1. the reaction SiH3CH3* → SiH2CH3* + H* on Si-terminated NbSi2(10-12) precovered with 7.8 CH3O per nm², 1.53 nm² cell: r2SCAN+rVV10//rev-vdW-DF2 (remark: the same calculation in rev-vdW-DF2 missed its lab check on clean surfaces' barriers; the surface itself rearranges; the layer rearranges into a higher form than its reference, and a lower one may exist; the barrier may be far too high, as the top wasn't joined to the reactant; no saddle, as the path falls straight to the products) apparent barrier along the proposed path, referenced to the gas-phase reactant 0.95 eV
2. vacancy-compensated Y-doped Pca2₁ HfO$_{2}$, Y on 12.5% of cation sites and vacancies on 3.12% of O sites, Hf$_{28}$Y$_{4}$O$_{62}$ SQS supercell, one configuration, matched to the polar phase's (001) plane at 0% biaxial strain, own lowest-energy orientation: r2SCAN (remark: not checked against measurements) total energy difference with respect to the Pca2_1 ferroelectric film 0.0 meV per formula unit
3. oxygen interstitial (O_i) in amorphous In$_{2}$O$_{3}$, at a site where it relaxes in charge state 0 to a peroxide ion, with O–In bonds of 2.17, 2.46 and 2.46 Å on one O and 2.12 and 2.22 Å on the other: HSE06 (remark: a learned potential made the glass; not checked against measurements, and a related check on crystals missed; a single hole may be bound too weakly; one site in one model; may include the glass's own relaxation) trap depth E$_{c}$ − E$_{t}$ (−/2−) 0.99 eV, trap level E$_{t}$ − E$_{v}$ (−/2−) 1.04 eV
4. gas-phase ligand-exchange reaction WO$_{2}$Cl$_{2}$ + Al(C$_{2}$H$_{5}$)$_{3}$ → WO$_{2}$(C$_{2}$H$_{5}$)Cl + Al(C$_{2}$H$_{5}$)$_{2}$Cl: ωB97M-V on a saddle from the learned potential OrbMol-v2 (remark: not checked against measurements; DFT didn't confirm this saddle) saddle-point electronic energy on the singlet PES relative to the reactant asymptote -55.8 kJ/mol